DFT results

Within r2SCAN-D4//ωB97X-D3(BJ), the gas-phase dissociative electron attachment e⁻ + CHF2CH2 → CHF2 + CH2⁻ (parent molecule: 2,2-difluoroethyl radical) (remark: not checked against measurements) is found to have a thermochemical onset at 0 K of 3.63 eV.

the gas-phase dissociative electron attachment e⁻ + SiF2(NMe2) → SiF(NMe2) + F⁻ was studied in B2GP-PLYP-D3(BJ)//ωB97X-D3(BJ) (remark: not checked against measurements), where its thermochemical onset at 0 K equals 1.12 eV.

Within CCSD(T)//ωB97X-D3(BJ), F⁺ fragment ion production via e⁻ + CoF₄ → CoF₃ + F⁺ + 2e⁻ in the gas phase (remark: not checked against measurements; some of this molecule's thresholds have a large triples correction) is found to have a thermochemical onset at 0 K of 19.04 eV.

the gas-phase dissociative ionization e⁻ + SnH2Ph → SnHPh + H⁺ + 2 e⁻ was studied in B2GP-PLYP-D3(BJ)//ωB97X-D3(BJ) (remark: not checked against measurements), where its thermochemical onset at 0 K equals 15.36 eV.

Within B2GP-PLYP-D3(BJ)//ωB97X-D3(BJ), the gas-phase ion-pair formation e⁻ + Mo(CO)(PMe3) → Mo(PMe3)⁻ + CO⁺ + e⁻ (remark: not checked against measurements; spin-contaminated; an electronic state is unsure) is found to have a thermochemical onset at 0 K of 15.97 eV.

the gas-phase dissociative electron attachment e⁻ + TaCl4(NSi2H6) → TaCl3(NSi2H6) + Cl⁻ was studied in r2SCAN-D4//ωB97X-D3(BJ) (remark: not checked against measurements), where its thermochemical onset at 0 K equals 0.42 eV.

Within B2GP-PLYP-D3(BJ)//ωB97X-D3(BJ), the gas-phase ion-pair formation e⁻ + Nb(OH)4 → Nb(OH)3⁺ + OH⁻ + e⁻ (remark: not checked against measurements) is found to have a thermochemical onset at 0 K of 8.97 eV.

Within ωB97M-V//ωB97X-D3(BJ), the gas-phase dissociative ionization e⁻ + BMe → B⁺ + CH3 + 2 e⁻ (remark: not checked against measurements) is found to have a thermochemical onset at 0 K of 12.30 eV.